Relaxed structures from a DFT study of these cases:
- a Ge dangling bond (backed by two O and one Ge) with Sb in place of the Ge near the interface of GeO2 on Ge(001) (model 2)
- a Ge dangling bond (backed by two O and one Ge) near the interface of GeO2 on Ge(001) (model 2)

They can include metastable forms and reference structures, such as a clean host or a free molecule. Learned potentials proposed many of the starting structures, and made any amorphous part.

A periodic cell (Ge123H3O64Sb), relaxed in r2SCAN:
191
Lattice="11.3532 0 0 0 11.3532 0 -0.3471 0.6245 28.2975" pbc="T T T"
O 11.143 2.51 0.077
Ge 4.579 4.34 0.129
O 6.225 8.171 0.106
Ge 7.662 1.675 0.199
O 0.678 8.411 0.155
O 4.02 9.8 0.325
O 9.893 10.183 0.883
O 9.577 4.512 1.014
Ge 5.246 8.975 1.333
Ge 2.925 5.747 1.403
Ge 11.102 9.027 1.537
Ge 5.884 2.842 1.558
Ge 8.429 5.721 1.639
Ge 8.744 11.355 1.64
Ge 2.284 0.765 1.748
Ge 0.415 2.451 1.747
Ge 1.403 4.434 2.829
Ge 4.158 7.298 2.843
Ge 9.841 7.32 2.844
Ge 6.945 10.155 2.815
Ge 4.225 1.648 2.962
Ge 1.328 10.232 2.998
Ge 9.963 1.515 3.125
Ge 7.005 4.391 3.079
Ge 11.289 5.863 4.236
Ge 5.609 0.18 4.347
Ge 2.752 8.703 4.302
Ge 8.356 8.687 4.267
Ge 8.492 2.998 4.42
Ge 2.835 3.122 4.365
Ge 5.579 5.916 4.357
Ge -0.049 0.134 4.568
Ge 1.325 7.275 5.723
Ge 1.427 1.644 5.801
Ge 7.024 1.591 5.793
Ge 4.187 4.509 5.821
Ge 9.926 4.453 5.759
Ge 7.035 7.285 5.777
Ge 4.197 10.097 5.754
Ge 9.781 10.057 5.796
Ge 2.808 0.189 7.189
Ge 8.427 0.165 7.215
Ge -0.021 3.041 7.204
Ge 5.615 3.046 7.19
Ge 2.741 5.897 7.207
Ge 8.473 5.852 7.165
Ge 5.611 8.697 7.196
Ge 11.24 8.655 7.176
Ge 4.206 1.614 8.617
Ge 9.883 1.599 8.598
Ge 7.047 4.451 8.601
Ge 9.867 7.239 8.632
Ge 4.191 7.284 8.621
Ge 1.332 10.12 8.556
Ge 7.019 10.117 8.638
Ge 1.361 4.452 8.652
Ge 8.463 3.027 10.006
Ge 5.614 5.845 10.038
Ge 2.752 8.721 9.981
Ge 8.432 8.659 10.024
Ge -0.05 11.531 10.027
Ge 5.622 11.569 10.034
Ge 2.786 3.02 10.056
Ge -0.068 5.845 10.07
Ge 7.035 1.651 11.448
Ge 1.384 7.291 11.428
Ge 4.169 10.14 11.387
Ge 9.876 10.068 11.411
Ge 1.363 1.6 11.481
Ge 4.216 4.423 11.496
Ge 9.854 4.415 11.473
Ge 7.006 7.272 11.481
Ge -0.045 8.666 12.849
Ge 5.525 8.716 12.825
Ge 8.421 11.491 12.757
Ge -0.072 3.014 12.901
Ge 8.429 5.831 12.892
Ge 2.804 5.895 12.864
Ge 2.836 11.54 12.869
Ge 5.64 3.034 12.963
Ge 9.82 1.491 14.19
Ge 1.432 10.064 14.225
Ge 6.95 10.155 14.179
Ge 1.377 4.499 14.268
Ge 9.935 7.199 14.271
Ge 4.26 1.536 14.373
Ge 7.043 4.469 14.433
Ge 4.166 7.325 14.354
Ge 8.289 8.577 15.417
Ge 0.026 11.517 15.524
Ge 8.408 2.847 15.636
Ge 2.832 3.085 15.595
Ge -0.065 5.815 15.799
Ge 5.897 6.286 15.791
Ge 2.708 8.676 15.816
Ge 5.679 11.441 15.857
O 7.149 7.466 16.197
H 3.684 3.964 16.523
O 8.815 9.491 16.826
Ge 1.26 1.771 16.861
Ge 10.144 3.94 16.914
Ge 10.409 10.106 17.235
Ge 7.114 1.552 17.259
Ge 1.065 7.45 17.277
Ge 4.086 10.09 17.264
O 5.257 6.178 17.458
O 0.068 2.891 17.6
O -0.038 8.712 17.858
O 5.898 2.676 18.049
Ge 2.654 0.489 18.427
O 9.173 4.247 18.361
O 4.635 8.916 18.519
O 10.147 11.271 18.516
O 1.679 6.645 18.749
Ge 5.305 7.318 18.801
O 7.461 10.361 19.116
O 3.469 1.792 19.348
Sb 8.542 0.645 19.375
O 1.62 10.89 19.502
Ge 5.093 2.368 19.564
O 6.798 7.663 19.67
Ge 9.704 4.385 20.008
O 4.382 6.373 19.968
O 10.665 5.838 20.14
Ge 1.064 5.907 20.216
O 6.008 1.091 20.383
O 1.671 4.251 20.428
Ge 7.278 9.187 20.378
O 10.548 2.966 20.615
O 5.158 3.657 20.718
O 8.17 4.374 20.809
Ge 0.972 11.202 21.089
Ge 4.935 5.3 21.224
O 8.791 8.894 21.174
O 10.607 10.968 21.306
Ge 0.769 3.066 21.386
O 1.456 1.48 21.496
O 1.395 6.838 21.659
O 6.308 9.913 21.674
Ge 5.63 11.509 21.811
O 3.921 11.193 21.947
O 6.312 5.863 22.148
O 1.575 9.892 22.065
O 3.847 8.217 22.196
Ge 9.707 9.86 22.32
Ge 7.755 4.926 22.403
O 3.655 5.314 22.411
Ge 2.835 6.828 22.644
Ge 3.202 9.778 22.644
O 0.554 3.651 23.011
O 9.133 5.814 23.002
O 10.413 8.549 23.22
O 6.009 1.005 23.267
O 8.786 10.951 23.344
O 7.481 3.553 23.425
Ge 9.334 7.32 23.866
O 7.711 7.987 23.999
O 0.595 11.112 24.215
Ge 6.653 2.286 24.252
H 1.344 10.503 24.33
O 2.576 7.022 24.363
O 3.081 9.815 24.416
Ge 0.976 3.293 24.662
O 2.635 2.73 24.754
Ge 8.476 11.229 25.049
O 7.879 1.516 25.229
O 5.423 2.999 25.269
O 10.225 7.047 25.321
O 5.109 8.147 25.337
Ge 3.364 8.292 25.294
O 0.769 4.834 25.424
Ge 6.821 8.505 25.418
O -0.066 2.155 25.485
O 7.18 10.206 25.65
Ge 0.14 11.786 25.752
Ge 3.85 2.788 26.005
O 9.881 11.156 26.1
Ge 10.818 5.679 26.198
O 9.417 4.672 26.526
O 7.523 7.525 26.683
O 2.507 8.285 26.804
O 3.895 1.31 26.958
O 1.334 11.345 26.959
O 3.46 4.135 27.056
H 6.642 1.782 27.243
O 5.348 6.094 27.648
O 0.206 6.387 27.605
Ge 1.358 7.66 28.016
Ge 2.721 11.802 27.972
Ge 9.195 3.857 28.067
Ge 6.623 7.212 28.153

A periodic cell (Ge123H3O64Sb, charge +1, net moment 1 μB), relaxed in r2SCAN:
191
Lattice="11.3532 0 0 0 11.3532 0 -0.3471 0.6245 28.2975" pbc="T T T"
O 11.117 2.496 0.06
Ge 4.569 4.32 0.089
O 6.196 8.157 0.104
Ge 7.638 1.662 0.167
O 0.662 8.384 0.153
O 3.972 9.776 0.324
O 9.868 10.166 0.868
O 9.547 4.482 1.021
Ge 5.206 8.956 1.321
Ge 2.911 5.71 1.398
Ge 5.864 2.825 1.532
Ge 11.076 9.009 1.52
Ge 8.403 5.708 1.618
Ge 8.714 11.339 1.612
Ge 2.254 0.75 1.731
Ge 0.388 2.434 1.728
Ge 1.38 4.412 2.817
Ge 4.126 7.278 2.831
Ge 9.813 7.306 2.826
Ge 6.915 10.142 2.793
Ge 4.198 1.637 2.937
Ge 1.298 10.221 2.981
Ge 9.931 1.499 3.102
Ge 6.975 4.38 3.056
Ge 11.267 5.852 4.219
Ge 8.332 8.677 4.25
Ge 5.585 0.171 4.327
Ge 5.553 5.904 4.344
Ge 2.723 8.691 4.288
Ge 8.467 2.987 4.399
Ge 2.81 3.102 4.353
Ge 11.275 0.122 4.552
Ge 9.896 4.448 5.736
Ge 1.295 7.269 5.707
Ge 4.167 10.092 5.732
Ge 1.395 1.634 5.782
Ge 6.995 1.586 5.771
Ge 4.156 4.5 5.802
Ge 7.006 7.28 5.757
Ge 9.752 10.052 5.778
Ge 2.78 0.179 7.18
Ge 8.401 0.163 7.205
Ge -0.049 3.035 7.191
Ge 5.588 3.04 7.179
Ge 8.448 5.849 7.154
Ge 2.712 5.89 7.198
Ge 5.586 8.694 7.182
Ge 11.217 8.653 7.17
Ge 1.302 10.122 8.546
Ge 4.17 1.616 8.599
Ge 9.855 1.599 8.581
Ge 1.328 4.45 8.634
Ge 7.016 4.451 8.584
Ge 9.836 7.242 8.615
Ge 4.162 7.285 8.601
Ge 6.987 10.119 8.62
Ge 8.435 3.03 10.001
Ge 5.584 5.848 10.034
Ge 2.729 8.72 9.982
Ge 8.405 8.666 10.021
Ge -0.077 11.537 10.028
Ge 5.591 11.569 10.029
Ge 2.756 3.022 10.056
Ge -0.098 5.845 10.064
Ge 6.997 1.66 11.431
Ge 1.353 7.292 11.413
Ge 9.844 10.081 11.403
Ge 4.137 10.151 11.382
Ge 1.334 1.607 11.478
Ge 4.18 4.434 11.487
Ge 9.826 4.418 11.46
Ge 6.976 7.279 11.467
Ge -0.069 8.673 12.842
Ge 5.503 8.723 12.835
Ge 8.388 11.508 12.759
Ge -0.1 3.027 12.909
Ge 8.399 5.838 12.893
Ge 2.766 5.902 12.875
Ge 2.808 11.546 12.882
Ge 5.608 3.043 12.959
Ge 9.778 1.519 14.189
Ge 1.399 10.066 14.223
Ge 6.919 10.178 14.178
Ge 1.334 4.516 14.282
Ge 9.915 7.205 14.254
Ge 4.122 7.347 14.349
Ge 4.235 1.552 14.372
Ge 7.006 4.482 14.422
Ge 8.274 8.59 15.412
Ge -0.027 11.514 15.508
Ge 8.374 2.878 15.646
Ge 2.797 3.092 15.6
Ge -0.106 5.842 15.826
Ge 5.858 6.305 15.79
Ge 2.679 8.694 15.834
Ge 5.658 11.458 15.865
O 7.13 7.47 16.159
H 3.637 3.969 16.537
Ge 1.202 1.772 16.829
O 8.814 9.453 16.843
Ge 10.09 3.976 16.951
Ge 10.389 10.116 17.249
Ge 7.08 1.585 17.259
Ge 1.047 7.466 17.308
Ge 4.059 10.123 17.271
O 5.229 6.225 17.455
O 0.039 2.918 17.556
O -0.025 8.754 17.894
O 5.859 2.725 17.994
Ge 2.608 0.533 18.401
O 9.175 4.242 18.444
O 4.602 8.952 18.523
O 10.135 11.325 18.489
O 1.669 6.63 18.751
Ge 5.296 7.364 18.803
O 7.504 10.374 19.082
O 3.362 1.944 19.21
Sb 8.53 0.677 19.363
Ge 5.017 2.4 19.492
O 1.653 10.928 19.53
O 6.81 7.715 19.626
O 4.394 6.407 19.974
Ge 9.806 4.277 20.068
O 5.782 0.961 20.17
O 10.737 5.751 20.227
Ge 1.135 5.895 20.258
Ge 7.306 9.221 20.362
O 10.758 2.857 20.476
O 1.809 4.271 20.501
O 5.183 3.654 20.675
O 8.369 4.073 21.019
Ge 1.055 11.223 21.142
Ge 5.013 5.307 21.184
O 8.824 8.941 21.156
O 10.689 10.985 21.319
Ge 0.893 3.042 21.389
O 1.609 1.475 21.572
O 1.521 6.878 21.648
O 6.319 9.971 21.63
Ge 5.684 11.586 21.762
O 6.481 5.881 21.93
O 1.715 9.925 22.086
O 3.954 8.284 22.291
Ge 9.746 9.894 22.311
Ge 7.852 4.935 22.439
O 4.071 11.321 22.353
O 3.814 5.368 22.451
Ge 2.947 6.864 22.655
O 6.423 1.396 22.803
Ge 3.296 9.83 22.785
O 9.224 5.893 22.923
O 0.503 3.621 22.987
O 10.446 8.593 23.227
O 8.8 10.97 23.319
O 7.441 3.881 23.753
Ge 9.369 7.357 23.857
O 7.726 7.978 23.99
Ge 6.704 2.38 24.205
O 0.563 11.101 24.201
H 1.262 10.439 24.329
O 2.61 6.996 24.369
O 3.048 9.789 24.538
Ge 0.921 3.279 24.645
O 2.571 2.698 24.74
Ge 8.457 11.239 25.015
O 7.858 1.522 25.193
O 5.347 2.852 25.187
O 10.226 7.069 25.331
O 5.121 8.114 25.35
Ge 3.373 8.243 25.344
O 0.727 4.822 25.404
Ge 6.826 8.503 25.399
O -0.122 2.139 25.465
O 7.133 10.223 25.574
Ge 0.099 11.774 25.739
Ge 3.802 2.742 25.97
O 9.841 11.143 26.091
Ge 10.79 5.679 26.189
O 9.384 4.682 26.521
O 7.537 7.561 26.69
O 2.533 8.195 26.862
O 3.844 1.286 26.956
O 3.466 4.117 27.01
O 1.274 11.327 26.962
H 6.612 1.775 27.21
O 5.348 6.076 27.624
O 0.18 6.349 27.615
Ge 9.171 3.849 28.049
Ge 1.329 7.617 28.034
Ge 2.673 11.773 27.958
Ge 6.608 7.209 28.13

A periodic cell (Ge123H3O64Sb, charge +2), relaxed in r2SCAN:
191
Lattice="11.3532 0 0 0 11.3532 0 -0.3471 0.6245 28.2975" pbc="T T T"
O 11.122 2.477 0.051
Ge 4.571 4.311 0.079
O 6.214 8.143 0.112
Ge 7.642 1.653 0.152
O 0.677 8.382 0.151
O 3.98 9.768 0.317
O 9.874 10.158 0.864
O 9.552 4.452 1.027
Ge 5.21 8.945 1.31
Ge 2.913 5.703 1.385
Ge 5.872 2.816 1.522
Ge 11.081 8.999 1.51
Ge 8.411 5.691 1.6
Ge 8.719 11.329 1.602
Ge 2.264 0.737 1.711
Ge 0.398 2.419 1.714
Ge 1.386 4.401 2.802
Ge 4.128 7.267 2.82
Ge 9.818 7.293 2.81
Ge 6.92 10.132 2.782
Ge 4.205 1.627 2.92
Ge 6.98 4.372 3.045
Ge 1.305 10.213 2.967
Ge 9.938 1.489 3.089
Ge 11.275 5.842 4.208
Ge 8.342 8.666 4.24
Ge 5.594 0.162 4.317
Ge 2.817 3.089 4.343
Ge 5.558 5.894 4.336
Ge 2.728 8.683 4.281
Ge 8.479 2.976 4.389
Ge 11.287 0.11 4.545
Ge 9.899 4.445 5.723
Ge 1.297 7.264 5.694
Ge 7.009 7.276 5.745
Ge 4.169 10.089 5.719
Ge 1.396 1.63 5.77
Ge 6.999 1.582 5.758
Ge 4.156 4.495 5.789
Ge 9.757 10.048 5.764
Ge 2.785 0.171 7.18
Ge 8.408 0.158 7.202
Ge -0.045 3.029 7.188
Ge 5.593 3.032 7.175
Ge 8.454 5.843 7.15
Ge 2.716 5.884 7.195
Ge 11.226 8.648 7.17
Ge 5.592 8.69 7.178
Ge 1.3 10.125 8.542
Ge 4.166 1.618 8.591
Ge 9.858 1.599 8.572
Ge 1.327 4.448 8.626
Ge 7.014 4.45 8.573
Ge 9.835 7.245 8.606
Ge 4.161 7.286 8.59
Ge 6.987 10.121 8.611
Ge 8.437 3.028 10.005
Ge 5.586 5.846 10.034
Ge 2.735 8.717 9.989
Ge 8.408 8.665 10.025
Ge -0.074 11.537 10.035
Ge 5.594 11.567 10.034
Ge 2.757 3.02 10.062
Ge -0.096 5.843 10.066
Ge 6.994 1.666 11.429
Ge 1.348 7.294 11.41
Ge 9.84 10.086 11.402
Ge 4.131 10.161 11.382
Ge 1.331 1.612 11.479
Ge 4.176 4.439 11.484
Ge 9.826 4.42 11.456
Ge 6.972 7.281 11.462
Ge -0.067 8.678 12.847
Ge 5.502 8.724 12.845
Ge 8.388 11.51 12.77
Ge -0.101 3.031 12.921
Ge 8.397 5.84 12.904
Ge 2.763 5.901 12.886
Ge 2.809 11.551 12.899
Ge 5.607 3.047 12.966
Ge 9.773 1.529 14.197
Ge 1.394 10.071 14.23
Ge 6.906 10.191 14.182
Ge 1.324 4.524 14.291
Ge 9.917 7.209 14.252
Ge 4.236 1.563 14.382
Ge 7.002 4.485 14.425
Ge 4.109 7.359 14.351
Ge 8.274 8.6 15.417
Ge -0.028 11.521 15.519
Ge 2.794 3.101 15.616
Ge 8.364 2.878 15.661
Ge -0.114 5.851 15.841
Ge 5.853 6.314 15.803
Ge 2.671 8.701 15.85
Ge 5.659 11.465 15.885
O 7.139 7.466 16.149
H 3.634 3.987 16.544
Ge 1.199 1.78 16.844
O 8.806 9.471 16.842
Ge 10.08 3.983 16.962
Ge 7.076 1.593 17.287
Ge 1.038 7.474 17.327
Ge 4.053 10.13 17.286
Ge 10.383 10.127 17.26
O 5.217 6.248 17.459
O 0.037 2.931 17.558
O -0.039 8.761 17.903
O 5.848 2.73 18.001
Ge 2.605 0.541 18.418
O 9.162 4.245 18.449
O 4.595 8.963 18.537
O 10.136 11.354 18.482
O 1.665 6.637 18.76
Ge 5.29 7.374 18.822
O 7.531 10.379 19.104
O 3.359 1.952 19.219
Sb 8.541 0.686 19.391
Ge 5.014 2.406 19.508
O 1.646 10.928 19.532
O 6.809 7.725 19.628
O 4.39 6.408 19.981
Ge 9.795 4.287 20.076
O 5.782 0.963 20.172
O 10.728 5.76 20.217
Ge 1.126 5.899 20.267
Ge 7.311 9.222 20.38
O 10.746 2.864 20.477
O 1.798 4.274 20.502
O 5.183 3.66 20.686
O 8.354 4.085 21.019
Ge 1.048 11.223 21.147
Ge 5.008 5.313 21.198
O 8.823 8.928 21.177
O 10.681 10.979 21.309
Ge 0.882 3.045 21.39
O 1.6 1.478 21.564
O 6.316 9.975 21.637
O 1.509 6.883 21.655
Ge 5.68 11.591 21.769
O 6.474 5.89 21.944
O 1.71 9.928 22.091
O 3.947 8.287 22.291
Ge 9.748 9.894 22.321
Ge 7.848 4.944 22.446
O 4.065 11.325 22.35
O 3.802 5.371 22.455
Ge 2.938 6.869 22.66
O 6.421 1.404 22.803
Ge 3.293 9.834 22.788
O 9.227 5.897 22.92
O 0.492 3.619 22.989
O 10.455 8.599 23.239
O 8.8 10.976 23.319
O 7.446 3.886 23.759
Ge 9.374 7.359 23.855
O 7.731 7.984 23.983
Ge 6.707 2.385 24.206
O 0.551 11.11 24.186
H 1.232 10.43 24.306
O 2.605 7.001 24.374
O 3.05 9.794 24.541
Ge 0.923 3.278 24.644
O 2.575 2.698 24.73
Ge 8.457 11.241 25.016
O 7.859 1.524 25.196
O 5.354 2.858 25.194
O 10.227 7.068 25.332
Ge 3.377 8.247 25.342
O 0.734 4.821 25.406
O 5.125 8.114 25.356
Ge 6.829 8.505 25.391
O -0.114 2.14 25.476
O 7.135 10.224 25.577
Ge 0.098 11.773 25.733
Ge 3.804 2.737 25.96
O 9.842 11.145 26.093
Ge 10.794 5.677 26.183
O 9.387 4.681 26.519
O 7.543 7.556 26.678
O 3.849 1.278 26.943
O 2.548 8.192 26.867
O 1.278 11.311 26.95
O 3.46 4.102 27.014
H 6.61 1.751 27.206
O 5.352 6.064 27.615
O 0.178 6.346 27.616
Ge 2.679 11.759 27.935
Ge 9.179 3.835 28.037
Ge 1.334 7.611 28.021
Ge 6.616 7.195 28.112

A periodic cell (Ge123H3O64Sb), relaxed in r2SCAN:
191
Lattice="11.3532 0 0 0 11.3532 0 -0.3471 0.6245 28.2975" pbc="T T T"
O 11.114 2.511 0.069
Ge 4.568 4.325 0.098
O 6.181 8.168 0.099
Ge 7.637 1.668 0.182
O 0.652 8.384 0.156
O 3.967 9.781 0.328
O 9.865 10.17 0.872
O 9.544 4.507 1.015
Ge 5.204 8.964 1.331
Ge 2.909 5.713 1.411
Ge 5.858 2.831 1.543
Ge 11.073 9.015 1.531
Ge 8.398 5.72 1.637
Ge 8.713 11.344 1.623
Ge 0.381 2.445 1.741
Ge 2.247 0.759 1.751
Ge 1.375 4.418 2.833
Ge 4.126 7.285 2.842
Ge 9.812 7.314 2.843
Ge 6.912 10.149 2.804
Ge 4.194 1.643 2.953
Ge 1.294 10.224 2.995
Ge 9.926 1.506 3.113
Ge 6.971 4.385 3.069
Ge 11.261 5.859 4.232
Ge 5.58 0.176 4.338
Ge 2.721 8.696 4.297
Ge 8.324 8.684 4.26
Ge 8.46 2.994 4.41
Ge 2.805 3.11 4.365
Ge 5.55 5.909 4.354
Ge 11.268 0.129 4.56
Ge 1.294 7.272 5.721
Ge 4.166 10.094 5.746
Ge 1.393 1.636 5.795
Ge 6.992 1.59 5.786
Ge 9.894 4.449 5.751
Ge 4.155 4.504 5.816
Ge 7.005 7.282 5.771
Ge 9.747 10.054 5.791
Ge 2.776 0.185 7.182
Ge 8.395 0.165 7.208
Ge -0.052 3.038 7.196
Ge 5.584 3.045 7.184
Ge 2.711 5.895 7.202
Ge 8.444 5.852 7.159
Ge 5.581 8.696 7.187
Ge 11.209 8.655 7.171
Ge 4.172 1.615 8.609
Ge 9.852 1.599 8.591
Ge 1.328 4.452 8.644
Ge 7.016 4.452 8.595
Ge 9.836 7.241 8.626
Ge 4.161 7.285 8.614
Ge 1.302 10.12 8.553
Ge 6.987 10.119 8.63
Ge 2.755 3.023 10.049
Ge 8.433 3.03 9.996
Ge 5.583 5.85 10.033
Ge 2.724 8.722 9.975
Ge 8.402 8.666 10.018
Ge -0.08 11.536 10.02
Ge 5.588 11.571 10.024
Ge -0.099 5.846 10.061
Ge 6.999 1.657 11.433
Ge 1.354 7.292 11.417
Ge 4.141 10.142 11.382
Ge 9.844 10.078 11.406
Ge 1.333 1.605 11.476
Ge 4.18 4.431 11.49
Ge 9.822 4.418 11.464
Ge 6.977 7.277 11.474
Ge 8.386 11.507 12.747
Ge -0.073 8.669 12.836
Ge 5.502 8.723 12.821
Ge -0.101 3.025 12.895
Ge 8.4 5.837 12.882
Ge 2.768 5.903 12.863
Ge 2.806 11.543 12.861
Ge 5.609 3.042 12.95
Ge 9.78 1.513 14.18
Ge 1.4 10.066 14.215
Ge 6.929 10.166 14.175
Ge 1.339 4.511 14.271
Ge 9.909 7.205 14.258
Ge 4.132 7.339 14.345
Ge 4.231 1.545 14.359
Ge 7.006 4.483 14.419
Ge 8.271 8.583 15.408
Ge -0.029 11.509 15.495
Ge 8.379 2.88 15.631
Ge 2.795 3.084 15.583
Ge -0.101 5.836 15.809
Ge 5.862 6.298 15.776
Ge 2.683 8.691 15.815
Ge 5.653 11.454 15.841
O 7.121 7.473 16.171
H 3.636 3.953 16.528
Ge 1.201 1.766 16.813
O 8.815 9.443 16.843
Ge 10.096 3.972 16.939
Ge 7.08 1.579 17.229
Ge 10.392 10.107 17.235
Ge 1.052 7.46 17.288
Ge 4.062 10.119 17.254
O 5.236 6.205 17.45
O 0.037 2.908 17.554
O -0.017 8.749 17.883
O 5.87 2.72 17.988
Ge 2.609 0.528 18.381
O 9.185 4.241 18.441
O 4.607 8.946 18.51
O 10.135 11.3 18.495
O 1.67 6.625 18.742
Ge 5.302 7.358 18.783
O 7.481 10.375 19.064
O 3.361 1.942 19.198
Sb 8.521 0.673 19.334
Ge 5.016 2.395 19.476
O 1.661 10.929 19.528
O 6.81 7.71 19.622
O 4.399 6.41 19.966
Ge 9.819 4.266 20.061
O 5.773 0.956 20.166
O 10.747 5.74 20.239
Ge 1.145 5.893 20.248
Ge 7.301 9.223 20.344
O 10.775 2.849 20.471
O 1.823 4.27 20.502
O 5.182 3.65 20.662
O 8.388 4.057 21.024
O 8.824 8.953 21.138
Ge 1.064 11.223 21.136
Ge 5.019 5.304 21.168
O 10.7 10.991 21.329
Ge 0.906 3.041 21.386
O 1.62 1.473 21.578
O 1.535 6.876 21.64
O 6.322 9.97 21.623
Ge 5.687 11.585 21.757
O 6.492 5.872 21.911
O 1.724 9.926 22.083
O 3.963 8.286 22.293
Ge 9.745 9.895 22.301
Ge 7.857 4.927 22.432
O 3.831 5.369 22.446
O 4.084 11.321 22.375
Ge 2.959 6.862 22.65
O 6.432 1.398 22.792
Ge 3.301 9.829 22.789
O 9.222 5.89 22.926
O 0.511 3.62 22.983
O 10.437 8.589 23.218
O 8.799 10.966 23.317
O 7.433 3.883 23.751
Ge 9.365 7.355 23.858
O 7.721 7.973 23.997
Ge 6.701 2.377 24.2
O 0.574 11.091 24.214
H 1.284 10.442 24.35
O 2.617 6.99 24.363
O 3.043 9.783 24.54
Ge 0.918 3.279 24.645
O 2.567 2.698 24.748
Ge 8.457 11.237 25.012
O 7.857 1.521 25.187
O 5.339 2.841 25.177
O 10.225 7.07 25.33
O 5.118 8.116 25.345
Ge 3.369 8.238 25.348
O 0.719 4.823 25.4
Ge 6.823 8.501 25.408
O -0.129 2.137 25.457
O 7.132 10.223 25.571
Ge 0.1 11.774 25.744
Ge 3.8 2.745 25.978
O 9.84 11.142 26.088
Ge 10.786 5.68 26.194
O 9.381 4.682 26.523
O 7.532 7.566 26.702
O 2.523 8.191 26.859
O 3.838 1.292 26.966
O 3.474 4.129 27.005
O 1.271 11.339 26.974
H 6.617 1.795 27.215
O 5.346 6.084 27.633
O 0.182 6.35 27.615
Ge 1.327 7.619 28.048
Ge 2.668 11.784 27.978
Ge 9.166 3.859 28.061
Ge 6.603 7.22 28.148
